(101) face of alpha-cristobalite SiO2 carrying 4.9 hydroxyls per square nanometre as single silanols, F atom (bonded to Zr; one of 4 alike) of intact adsorbed ZrF4, surface coverage 0.61 nm⁻²
functional: r2SCAN on r2SCAN+rVV10 geometries
ground-state q_Bader(F): -0.69 e
Bader atomic charge q(F) in the core-hole final state, hole charge counted: 0.05 e
extra electrons in the adsorbate's Bader volumes with the core hole relative to the ground state (overestimate of charge transfer): 0.11
initial-state F 1s CLS range over like atoms (max − min): 0.14 eV

ZnInGaO4 (IGZO) in R3m, magnesium atom occupying a gallium lattice site
functional: DD-RSH-CAM
remark: a lower state may be missing; a further charge may be stable; this method missed its lab check
lowest stable net charge: -1 e